Calculated properties

r²SCAN gives Pt$_2$As (P6$_3$/mmc) a C11 of 225 GPa, a C12 of 163 GPa, a C13 of 156 GPa, a C33 of 305 GPa and a C44 of 89.7 GPa. r2SCAN+rVV10 predicts that Pm$_2$PrRb$_3$S$_6$ (C2/m) has an electron effective mass along a of 0.50 m_e, an electron effective mass along [010] of 0.50 m_e and a conduction-band effective mass normal to the (001) plane of 0.71 m_e.